Simulation summary

3C-SiC (space group F-43m), Zr substituting for C, q = 0, Zr displaced into an interstitial–vacancy-like geometry, n_def = 1 × 10²⁰ cm⁻³; r2SCAN + T-matrix and Boltzmann transport (remark: this method missed its lab check); mean phonon-defect scattering rate (2 THz) 4.3 ns⁻¹; mean phonon-defect scattering rate (3 THz) 700 ns⁻¹; mean phonon-defect scattering rate (4 THz) 75 ns⁻¹; mean phonon-defect scattering rate (6 THz) 110 ns⁻¹; mean phonon-defect scattering rate (8 THz) 240 ns⁻¹; mean phonon-defect scattering rate (12 THz) 190 ns⁻¹
wurtzite GaN (space group P63mc), Zr on Ga's site, charge +1, no free-carrier scattering, 1e20 defects/cm³; HSE06 (partly with r2SCAN force constants) + T-matrix and Boltzmann transport (remark: the same calculation in r2SCAN missed its lab check on dopants that give free carriers; the defect's scattering is probably a little low; from a small supercell, whose images affect the defect strongly); mean phonon-defect scattering rate (1 THz) 0.095 ns⁻¹; mean phonon-defect scattering rate (1.5 THz) 0.51 ns⁻¹; mean phonon-defect scattering rate (2 THz) 1.8 ns⁻¹; mean phonon-defect scattering rate (3 THz) 16 ns⁻¹; mean phonon-defect scattering rate (4 THz) 60 ns⁻¹; mean phonon-defect scattering rate (6 THz) 20 ns⁻¹
β-Ga2O3 (space group C2/m), Zr on Ga's site, octahedral Ga site, charge +1, no free-carrier scattering, 1e20 defects/cm³; HSE06 (partly with r2SCAN force constants) + T-matrix and Boltzmann transport (remark: the same calculation in r2SCAN missed its lab check on dopants that give free carriers; the defect's scattering is probably a little low; the longest shear waves are probably too slow); mean phonon-defect scattering rate (1 THz) 0.12 ns⁻¹
BN (space group F-43m), Fe on B's site, charge +1, no free-carrier scattering, 1e20 defects/cm³; PBEsol (partly with r2SCAN force constants) + T-matrix and Boltzmann transport (remark: the same calculation in r2SCAN missed its lab check on dopants that give free carriers; the defect's scattering is probably a little low; from a small supercell, whose images affect the defect strongly); mean phonon-defect scattering rate (3 THz) 0.52 ns⁻¹; mean phonon-defect scattering rate (4 THz) 2.3 ns⁻¹; mean phonon-defect scattering rate (6 THz) 46 ns⁻¹; mean phonon-defect scattering rate (8 THz) 510 ns⁻¹; mean phonon-defect scattering rate (12 THz) 74 ns⁻¹; mean phonon-defect scattering rate (16 THz) 95 ns⁻¹
monoclinic HfO2, F substituting for O, O_3c site, defect charge +1, N_def = 1×10²⁰ cm⁻³, scattering by carriers omitted; r2SCAN + T-matrix and Boltzmann transport (remark: this method missed its lab check on dopants that give free carriers; the defect's scattering is probably a little low; the host's anharmonic force constants fit less well than usual); mean phonon-defect scattering rate (1.5 THz) 0.36 ns⁻¹; mean phonon-defect scattering rate (2 THz) 1.2 ns⁻¹; mean phonon-defect scattering rate (3 THz) 7.6 ns⁻¹; mean phonon-defect scattering rate (4 THz) 19 ns⁻¹; mean phonon-defect scattering rate (6 THz) 34 ns⁻¹; mean phonon-defect scattering rate (8 THz) 52 ns⁻¹
wurtzite BeO, H interstitial, q = +1, defect density 1×10²⁰ cm⁻³, without phonon-carrier scattering; r2SCAN + T-matrix and Boltzmann transport (remark: this method missed its lab check on dopants that give free carriers; the defect's scattering is probably a little low; rough, as an atom is too loosely held to be harmonic); mean phonon-defect scattering rate (3 THz) 24 ns⁻¹; mean phonon-defect scattering rate (4 THz) 380 ns⁻¹; mean phonon-defect scattering rate (6 THz) 90 ns⁻¹; mean phonon-defect scattering rate (8 THz) 47 ns⁻¹; mean phonon-defect scattering rate (12 THz) 83 ns⁻¹; mean phonon-defect scattering rate (16 THz) 140 ns⁻¹
bixbyite In2O3 (space group Ia-3), N substituting for O, charge state q = 0, spin S = 1/2, defect density 1×10²⁰ cm⁻³; HSE06 (partly with r2SCAN force constants) + T-matrix and Boltzmann transport (remark: the same calculation in r2SCAN missed its lab check; leaves out scattering by the defect's spin or reorientation); mean phonon-defect scattering rate (0.5 THz) 0.013 ns⁻¹; mean phonon-defect scattering rate (1 THz) 0.20 ns⁻¹; mean phonon-defect scattering rate (1.5 THz) 1.1 ns⁻¹; mean phonon-defect scattering rate (2 THz) 3.9 ns⁻¹; mean phonon-defect scattering rate (3 THz) 18 ns⁻¹; mean phonon-defect scattering rate (4 THz) 18 ns⁻¹
wurtzite ZnO (space group P6_3mc), V_O, q = +2, defect density 1×10²⁰ cm⁻³, without phonon-carrier scattering; PBEsol (partly with r2SCAN force constants) + T-matrix and Boltzmann transport (remark: the same calculation in r2SCAN missed its lab check on dopants that give free carriers; the defect's scattering is probably a little low; a lower structure may have been missed; this charge state may not be the stable one); mean phonon-defect scattering rate (1.5 THz) 11 ns⁻¹; mean phonon-defect scattering rate (2 THz) 66 ns⁻¹; mean phonon-defect scattering rate (3 THz) 85 ns⁻¹; mean phonon-defect scattering rate (4 THz) 65 ns⁻¹